DFT results

compound & space group & method & E$_f$ [eV per atom] \\
\hline
Ir$_2$Zn & P$\bar{3}$m1, No. 164 & r2SCAN+rVV10 & -0.1 \\